* Y₆AsN₂S₂ (110) (C2/m, #12), 10.6 Å film: r²SCAN+D3(BJ) surface formation energy 1.3 J m⁻²
* RuMn₄Hf₅ (110) (P4/mmm, #123), 6.7 Å film: GGA-PBEsol magnetization M 0.7 μB/atom
* rock salt strontia (Fm3̄m, #225), Ag_Sr, 1 in 16: r²SCAN (remark: doubtful) total magnetization of the cell 0.999 Bohr magnetons, highest spin moment of any atom 0.224 Bohr magnetons
* copper(I) hydride (112̄0) (P6₃mc, #186), 8.5 Å film: rSCAN electron affinity χ 3.7 eV
* ScSe₂, neutral V_Se (3-fold site) in a sheet, 36-atom cell: r²SCAN+D3(BJ) VBM depth below vacuum 6.1 eV
* Zn₃Sr₂O₅, slab cut parallel to the (010) plane, about 8 Å thick (on the ordered crystal's own axes), with Cd for the outermost Zn: vdW-DF3-opt1 electron affinity χ 3.4 eV
* Ti2VGe6 (C222), (001) surface, 6.7 Å film: WC density of states N(E) averaged over approximately EF ± 0.2 eV 1.048 states/eV per atom
* Pb3S2Te (P-1), Br substituting for Te, 1 in 4: r²SCAN+rVV10 computed widest gap in the density of states around EF 0.640 eV, computed energy gap between occupied and unoccupied states 0.000 eV